Calculated properties

We ran optB86b-vdW on r2SCAN geometries on dissolved In in MoC (space group P-6m2) (rich limits set by the pure elements or spontaneous vacancies, ignoring other compounds) (remark: the same calculation in r2SCAN missed its lab check; this route is in doubt) and found that its Mo-rich equilibrium activation enthalpy of diffusion via V_Mo, with its most stable site as the zero of energy is 8.88 eV, its Q (V_C mechanism, equilibrium, Mo-rich, from the most stable site) is 7.18 eV, its Q (V_Mo mechanism, equilibrium, C-rich, from the most stable site) is 8.43 eV and its C-rich equilibrium activation enthalpy of diffusion via V_C, with its most stable site as the zero of energy is 8.53 eV.
We ran RPBE on r2SCAN geometries on dissolved Zr in Mo3Al (space group Pm-3n) (rich limits set by the pure elements or spontaneous vacancies, ignoring other compounds) (remark: the same calculation in r2SCAN missed its lab check; this route is in doubt) and found that its Mo-rich equilibrium activation enthalpy of diffusion via V_Mo, with its most stable site as the zero of energy is 6.13 eV and its Q (V_Mo mechanism, equilibrium, Al-rich, from the most stable site) is 5.82 eV.
We ran RPBE on r2SCAN geometries on Cr impurity in Mo<sub>3</sub>Si (space group Pm-3n) (rich limits from the elemental reference phases or the onset of spontaneous vacancy formation, neglecting secondary compound phases) (remark: the same calculation in r2SCAN missed its lab check) and found that its Mo-rich equilibrium activation enthalpy of diffusion via V_Mo, with its most stable site as the zero of energy is 4.45 eV and its Q (V_Mo mechanism, equilibrium, Si-rich, from the most stable site) is 4.04 eV.
We ran optB86b-vdW on r2SCAN geometries on Si impurity in Mo<sub>2</sub>C (space group Pbcn) (rich limits from the elemental reference phases or the onset of spontaneous vacancy formation, neglecting secondary compound phases) (remark: the same calculation in r2SCAN missed its lab check) and found that its Mo-rich equilibrium activation enthalpy of diffusion via V_Mo, with its most stable site as the zero of energy is 5.01 eV and its Q (V_Mo mechanism, equilibrium, C-rich, from the most stable site) is 4.73 eV.